r²SCAN molecular dynamics gives one impact of a neutral 15 eV Ar atom on O/Mo(110) (2×1), θ = 0.5 ML, threefold-hollow adsorption (impinging along the normal, 0.1 Å off the middle of the widest gap between top atoms, lateral distances 1.57 Å to Mo sitting 0.1 Å below the top and 1.60 Å to Mo sitting 0.1 Å below the top, 0 K slab, depths referenced to the host's top atom (positive below, negative above)) (remark: one trajectory, not a mean) a net potential-energy increase ΔEp after 57.1 fs of 7.53 eV, a net potential-energy increase ΔEp after 78.1 fs of 8.06 eV, a net potential-energy increase ΔEp after 96.1 fs of 8.07 eV, a net potential-energy increase ΔEp after 111.1 fs of 7.97 eV, a net potential-energy increase ΔEp after 126.1 fs of 8.51 eV and a net potential-energy increase ΔEp after 141.1 fs of 8.22 eV.

r²SCAN molecular dynamics predicts that one impact of a neutral 25 eV N atom on reconstructed β-Si3N4(0001) surface, free of adsorbates (at normal incidence, aim 0.1 Å from the highest Si, passing 0.10 Å from Si 0.6 Å beneath the top and 1.66 Å from N at the top, slab at T = 0 K, depths relative to the highest host atom (positive below, negative above)) (remark: one trajectory, not a mean) has a net potential-energy increase ΔEp after 0.5 fs of -0.04 eV, a net potential-energy increase ΔEp after 3.9 fs of -0.03 eV, a net potential-energy increase ΔEp after 7.3 fs of 0.17 eV, a net potential-energy increase ΔEp after 10.7 fs of 1.05 eV, a net potential-energy increase ΔEp after 14.2 fs of 17.36 eV and a net potential-energy increase ΔEp after 17.6 fs of 4.67 eV.